DFT results

| Compound | Case | Theory | Remark | Bond distance R(Cl–Al) [Å] | d_min(Cl_ads–Co_surf) [Å] | Maximum bond length r_max(Cl–Co_surf) [Å] | z − z(top heavy atom of the adsorbate-free surface) [Å] |
|---|---|---|---|---|---|---|---|
| clean (0001) surface of cobalt | Cl atom (bonded to Al, and to 2 Co of the surface) of intact adsorbed AlMe2Cl, surface concentration Γ = 1.19 nm⁻² | r2SCAN+rVV10 | partly dissociated, with a bond stretched by over 18%; at best metastable, as a reacted form is lower | 2.38 | 2.46 | 2.63 | 2.3 |